Simulation summary

Ti₄PtZn, film with its surfaces parallel to the (101) planes, thickness ≈ 9 Å, Mn substituted for the outermost Ti
functional: PBEsol
average distance from each atom to its closest neighbor: 2.592 Å
vertical distance between the top and bottom atoms: 7.405 Å
nearest-neighbour distance from a substitution site to the rest of the slab: 2.524 Å

GdNbO4 (space group C2/c), (010) surface, 16.5 Å film
functional: PBEsol
average distance from each atom to its closest neighbor: 1.940 Å
height difference between the highest and lowest nuclei in the film: 15.69 Å
separation of the closest pair of atoms: 1.831 Å

Hf₂TaTe₆ (space group C2/m, no. 12), nanosheet, 1-layer-thick film
functional: r²SCAN+D3(BJ)
average distance from each atom to its closest neighbor: 2.840 Å
vertical distance between the top and bottom atoms: 3.571 Å
a-axis lattice constant: 3.872 Å
length of lattice vector b: 20.14 Å

RhCo₃Pt, film with its surfaces parallel to the (112̄0) planes, thickness ≈ 8 Å, Ni substituted for the outermost Rh
functional: PBEsol
average distance from each atom to its closest neighbor: 2.390 Å
vertical distance between the top and bottom atoms: 6.739 Å
nearest-neighbour distance from a substitution site to the rest of the slab: 2.474 Å

Pt₂NiCu₃ (space group I4₁/amd, no. 141), (001) surface plane, 5.5 Å slab
functional: r²SCAN
average distance from each atom to its closest neighbor: 2.549 Å
height difference between the highest and lowest nuclei in the film: 3.502 Å
separation of the closest pair of atoms: 2.548 Å

Mg₂Y₂Cu (space group Ibam, no. 72), (100) surface plane, 6.4 Å slab
functional: r²SCAN
average distance from each atom to its closest neighbor: 2.837 Å
height difference between the highest and lowest nuclei in the film: 5.568 Å
separation of the closest pair of atoms: 2.722 Å

Fe₂RhAu, film with its surfaces parallel to the (100) planes, ~8 Å slab cut parallel to {110} of the tetragonal parent structure, with Ni occupying the outermost Au sites
functional: PBEsol
average distance from each atom to its closest neighbor: 2.493 Å
vertical distance between the top and bottom atoms: 5.622 Å
nearest-neighbour distance from a substitution site to the rest of the slab: 2.444 Å

Al₄N₂PAs (space group P3m1, no. 156), (112̄0) surface plane, 3.5 Å slab
functional: r²SCAN
average distance from each atom to its closest neighbor: 1.982 Å
height difference between the highest and lowest nuclei in the film: 2.946 Å
separation of the closest pair of atoms: 1.779 Å

LaY₄Al₅ (space group P4/mmm, no. 123), (110) surface plane, 10.2 Å slab
functional: r²SCAN
average distance from each atom to its closest neighbor: 3.102 Å
height difference between the highest and lowest nuclei in the film: 8.432 Å
separation of the closest pair of atoms: 3.048 Å

Ni₂CuAl₂ (space group R3m, no. 160), (112̄0) surface plane, 8.0 Å slab
functional: r²SCAN
average distance from each atom to its closest neighbor: 2.404 Å
height difference between the highest and lowest nuclei in the film: 6.926 Å
separation of the closest pair of atoms: 2.304 Å

Ca₂NiCuSn₄ (space group Amm2, no. 38), (010) surface plane, 10.9 Å slab
functional: r²SCAN
average distance from each atom to its closest neighbor: 2.697 Å
height difference between the highest and lowest nuclei in the film: 9.409 Å
separation of the closest pair of atoms: 2.451 Å

PtB (platinum monoboride) (space group I4/mmm, no. 139), (100) surface plane, 9.5 Å slab
functional: r²SCAN
average distance from each atom to its closest neighbor: 1.910 Å
height difference between the highest and lowest nuclei in the film: 7.530 Å
separation of the closest pair of atoms: 1.670 Å